Simulation summary

When FrFe(CO3)2 (space group R-3) is calculated with r2SCAN+U, the absolute local spin moment on Fe including SOC is 4.05 μB.
We ran DFT (r2SCAN) on Co1 Sb1 Sc1 (space group F-43m, No. 216) and found that its absolute local spin moment on Co including SOC is 0.95 μB.
When Am2 Ba3 Ca1 O9 (space group P-3m1, No. 164) is calculated with DFT (r2SCAN), the absolute local spin moment on Am including SOC is 3.69 μB.
When Ca1 F6 Na1 Pu1 (space group P3, No. 143) is calculated with DFT (r2SCAN), the absolute local spin moment on Pu including SOC is 4.29 μB.
When Gd1 In3 Pd1 Pt2 Y2 (space group Amm2, No. 38) is calculated with DFT (r2SCAN), the absolute local spin moment on Gd including SOC is 7.07 μB.
When Pb2Cm2O7 (space group Fd-3m, No. 227) is calculated with DFT (r2SCAN), the Cm-site μ_spin magnitude (incl. SO coupling) is 6.23 μB.
We ran r2SCAN+U on Mn3Cr3W2O16 (space group P1) and found that its absolute local spin moment on Cr including SOC is 2.39 μB and its total spin magnetic moment with spin-orbit coupling is 18.99 μB per formula unit.
We ran r2SCAN+U+rVV10 on Bi2 Cu1 F12 (space group P-1, No. 2) and found that its absolute local spin moment on Cu including SOC is 0.82 μB.
We ran r2SCAN+U on Ce1 Cl6 Li1 Sn1 (space group P-31c, No. 163) and found that its absolute local spin moment on Ce including SOC is 0.98 μB and its total spin magnetic moment with spin-orbit coupling is 0.99 μB per formula unit.
When Br6 Np1 Tl1 V1 (space group P-31c, No. 163) is calculated with r2SCAN+U+rVV10, the absolute local spin moment on Np including SOC is 3.63 μB and the absolute local spin moment on V including SOC is 2.58 μB.
When Hf4 In5 Sc1 (space group P4/mmm, No. 123) is calculated with DFT (r2SCAN), the absolute local spin moment on Sc including SOC is 0.45 μB and the total spin magnetic moment with spin-orbit coupling is 0.54 μB per formula unit.
We ran DFT (r2SCAN) on Bi2 Cl1 O4 Yb1 (space group P4/mmm, No. 123) and found that its absolute local spin moment on Yb including SOC is 0.84 μB.
When Cs2 F7 Hg2 (space group P-1, No. 2) is calculated with DFT (r2SCAN), the absolute local spin moment on Hg including SOC is 0.17 μB and the total spin magnetic moment with spin-orbit coupling is 0.97 μB per formula unit.
When F12 Hg1 Rb2 Zn3 (space group P2_1/m, No. 11) is calculated with DFT (r2SCAN), the absolute local spin moment on Hg including SOC is 0.25 μB, the absolute local spin moment on Zn including SOC is 0.15 μB and the total spin magnetic moment with spin-orbit coupling is 1.96 μB per formula unit.
We ran DFT (r2SCAN) on Co2 Li1 P2 Pu1 (space group P-3m1, No. 164) and found that its absolute local spin moment on Pu including SOC is 4.40 μB.
When Cu1 Sb3 Ti2 (space group P-4m2, No. 115) is calculated with DFT (r2SCAN), the absolute local spin moment on Ti including SOC is 0.31 μB and the total spin magnetic moment with spin-orbit coupling is 0.84 μB per formula unit.